{"compound": "Ti5Si3", "space_group": "P63/mcm, #193", "system": "Ir_i defect", "method": "DFT-r2SCAN", "local magnetic moment on Ir [Bohr magnetons]": 0, "Ω_rel [Å3]": 17.7, "shortest Ir-Ti interatomic distance [Å]": 2.27, "shortest Ir-Si interatomic distance [Å]": 2.90}
{"compound": "Al", "space_group": "Fm-3m, #225", "system": "Ir diffusion via vacancies, on the Al sublattice, in a pair with one Al vacancy", "method": "DFT-r2SCAN", "μ(Ir) at the transition state [Bohr magnetons]": 0, "saddle-point relaxation volume [Å3]": -2.6, "shortest Ir-Al interatomic distance at the saddle point [Å]": 2.41}